β-ZrF4(100), ligand transfer F* + SiCl2(CH3)2 → Cl* + SiFCl(CH3)2, which hands Cl to a top Zr atom (originally bonded to 6 F), 1.54 nm² cell; r2SCAN+rVV10; atomic charge of the reacting Zr atom at the transition state from Bader analysis: 2.86 e; atomic charge of the reacting F atom at the transition state from Bader analysis: -0.78 e; atomic charge of the reacting Si atom at the transition state from Bader analysis: 2.90 e; atomic charge of the reacting Cl atom at the transition state from Bader analysis: -0.63 e
m-ZrO2(-111) hydroxylated with 4.5 bridging OH nm⁻², reaction MoCl5 → MoCl4* + Cl* at a full inhibitor layer of (dimethylamino)trimethylsilane (bound by SiMe3(NMe2) + H* → SiC3H9* + C2H7N; 3.0 per nm²), less one molecule per cell,, A = 1.33 nm² per cell; r2SCAN+rVV10; atoms-in-molecules (AIM) charge of the reacting Zr atom at the transition state: 2.67 e; atoms-in-molecules (AIM) charge of the reacting O atom at the transition state: -1.02 e; atoms-in-molecules (AIM) charge of the reacting Mo atom at the transition state: 2.21 e; atoms-in-molecules (AIM) charge of the reacting Cl atom at the transition state: -0.68 e